According to unimolecular rate theory on ωB97M-V//PBE0-D3(BJ), gaseous CH3CHNH (10 Pa in 100 Pa of N2) (remark: this method missed its lab check on main-group rates; faster routes may be missing) has a log10 of an upper bound on the total one-step unimolecular decomposition rate in s⁻¹ (100 °C) of -35.6, a log10 of an upper bound on the total one-step unimolecular decomposition rate in s⁻¹ (200 °C) of -24.5, a log10 of an upper bound on the total one-step unimolecular decomposition rate in s⁻¹ (300 °C) of -17.3, a log10 of an upper bound on the total one-step unimolecular decomposition rate in s⁻¹ (400 °C) of -12.3 and a temperature at which an upper bound on the total one-step unimolecular decomposition rate reaches 0.01 s⁻¹ of 800 °C.

According to LDA on r2SCAN+rVV10 geometries, a freestanding (100)-oriented tetragonal ZrO2 (P42/nmc) thin film with a thickness of 8 cation layers (+1.5% biaxially strained bare slab, indexed to a 3.6 × 3.6 × 5.2 Å cell) (remark: not checked against measurements; it may have no barrier to the lower form; only metastable) has a surface energy (mean of both faces, relative to the equally strained crystal) of 1.9 J/m2, an energy relative to the bulk monoclinic (P21/c) phase without strain of 650.4 meV per cation and a magnitude of the difference between its faces' vacuum levels of 0.00 eV.

At the HSE06 ΔSCF on r2SCAN+rVV10 geometries level, a C atom (bonded to 3 H and Ga; one of 3 alike) of intact adsorbed GaMe3 on OH-terminated amorphous InGaZnO4 (6.9 OH nm⁻²) (at a coverage of 0.86/nm²) (remark: not checked against measurements; one small patch, and a learned potential made the glass; the surface is metastable, as it has a lower form; at best metastable, as a reacted form is lower) shows a core-level C 1s binding-energy shift (relative to C bonded to 3 H and Ga in gaseous GaMe3) of -1.31 eV.

According to vdW-DF2, OH adsorbed on bare Cu(100) (coverage 0.99 per nm², intact) (remark: the same calculation in r2SCAN+rVV10 missed its lab check) has an adsorption energy (negative if bound) of -2.92 eV.

According to r2SCAN+rVV10 on rev-vdW-DF2 geometries, an ordered monolayer of the carboxylic acid C11H5F17O2 (R-COOH → RCOO* + H*, R = 1H,1H,2H,2H-perfluorodecyl, H* on a surface anion) on bare m-HfO2(001) surface (areal density 1.9 nm⁻², 1-molecule supercell) (remark: not checked against measurements; includes a rearrangement of the surface) has a reaction energy per molecule (from the uncoated surface and the gas, negative if favourable) of -3.95 eV.

According to RPBE ΔSCF on r2SCAN+rVV10 geometries, an O atom (bonded to H and Si, and to Ru of the surface) of intact adsorbed SiMe3(OH) on adsorbate-free Ru (0001) facet (at a coverage of 0.99/nm²) (remark: its lab check passed, but had no case like this) has a core-level O 1s binding energy (from the Fermi level, calibrated to one measured line) of 532.33 eV.

At the HSE level, germanium-site oxygen in zinc-blende Ge0.5Si0.5 [#216] (remark: a further charge may be stable) shows a highest stable charge of 0.00 e and a lowest stable charge of -1 e.

According to transition-state theory on rev-vdW-DF2//r2SCAN+rVV10, the reaction butanal → C4H8O* (in which the surface's O-Si bond parts) on amorphous SiO2 with 4.1 OH per nm² (1.45 nm² cell, gas at 10 Pa) (remark: this method missed its lab check on sticking probabilities; one patch of a glass that a learned potential made; the slab has a lower form; with estimated vibrations) has a log10 of the net rate per site in s⁻¹, ignoring competing reactions (150 °C) of -11.8, a log10 of the net rate per site in s⁻¹, ignoring competing reactions (250 °C) of -9.8, a log10 of the net rate per site in s⁻¹, ignoring competing reactions (350 °C) of -8.5 and a log10 of the net rate per site in s⁻¹, ignoring competing reactions (450 °C) of -7.6.